DFT results

DFT-HSE06 run on self-trapped holes (a peroxide at charge +2) in amorphous Ga-Zn oxide (Ga:Zn = 1:5), Fermi level at the conduction band minimum, against the perfect film (remark: a learned potential made the glass; not checked against measurements, and a related check on crystals missed) finished: σ(E_form) across sites, EF = E_VBM, charge +2 = 0.39 eV